crystal & symmetry & functional & result \\
\hline
C5H16CdCl2O9P2 & P-1, triclinic & r²SCAN+rVV10 shifted to the HSE06 gap & refractive index in the long-wavelength limit 1.60; ε_∞ 2.55; index of refraction at 589 nm 1.61; long-wavelength birefringence 0.072; 589 nm birefringence 0.076; Abbe value 62 \\
ordered Na5.5Li2.5Ba7N3 & F-43m, cubic & r²SCAN & mean Bader basin volume V_Bader of Na 48.3 Å^3; mean Bader basin volume V_Bader of Li 11.5 Å^3; mean Bader basin volume V_Bader of Ba 40.3 Å^3; mean Bader basin volume V_Bader of N 21.4 Å^3 \\
Rb2K3IrO6 (rubidium potassium iridium oxide) & C2/m, monoclinic & r²SCAN & VB1–VB2 splitting in the spin channel of the VBM 0.00 eV \\
Rb3ErSc2S6 (rubidium erbium scandium sulfide) & C2/m, monoclinic & r²SCAN+rVV10 & volume per atom 24.8 Å^3/atom \\
Mg4AgAl intermetallic & I422, tetragonal & r²SCAN & mean Bader basin volume V_Bader of Mg 11.2 Å^3; mean Bader basin volume V_Bader of Ag 41.2 Å^3; mean Bader basin volume V_Bader of Al 37.6 Å^3 \\
MnMgGeO4 & Imma, orthorhombic & r²SCAN & mean Mn spin magnetic moment including the spin polarization it induces 4.95 μ_B \\
Ca3Cd4ZnO8 (calcium cadmium zinc oxide) & C2/m, monoclinic & r²SCAN shifted to the HSE06 gap & theoretical absorption edge offset above E_g 0.71 eV; energy at which direct absorption first reaches 10 per micrometre 3.81 eV; optical absorption coefficient for vertical transitions at a wavelength of 589 nm 0.00 per μm; ideal PCE at 0.5 μm absorber thickness (direct transitions only) 3.1 % \\
Y2CuAg intermetallic & Fm-3m, cubic & r²SCAN & spectral reflectance R(λ) at 450 nm 33 %; spectral reflectance R(λ) at 550 nm 38 %; spectral reflectance R(λ) at 633 nm 49 %; spectral reflectance R(λ) at 650 nm 53 % \\
Rb4SnO3 (rubidium tin oxide) & Cc, monoclinic & r²SCAN+rVV10 shifted to the HSE06 gap & theoretical absorption edge offset above E_g 0.16 eV; energy at which direct absorption first reaches 10 per micrometre 3.10 eV; optical absorption coefficient for vertical transitions at a wavelength of 589 nm 0.00 per μm; ideal PCE at 0.5 μm absorber thickness (direct transitions only) 6.5 % \\
Au2AlBi intermetallic & R-3m, rhombohedral & r²SCAN & Au 5d contribution to N(E_F) in states per eV per Au atom 0.075; Al 3p contribution to N(E_F) in states per eV per Al atom 0.34; Bi 6s contribution to N(E_F) in states per eV per Bi atom 0.023; Bi 6p contribution to N(E_F) in states per eV per Bi atom 0.56 \\
Sc4In intermetallic & I4/m, tetragonal & r²SCAN & electric field gradient V_zz at Sc -0.95 ×10²¹ V/m²; asymmetry parameter of the electric field gradient at Sc 0.03; magnitude of the Sc quadrupole coupling constant 5.05 MHz; highest zero-field quadrupole resonance frequency of the Sc nuclei 1.08 MHz; electric field gradient V_zz at In -4.60 ×10²¹ V/m²; asymmetry parameter of the electric field gradient at In 0.00 \\
Cs2Ag2SnTe4 (cesium silver tin telluride) & Fmm2, orthorhombic & r²SCAN+rVV10 & theoretical direct band gap with SOC 0.79 eV \\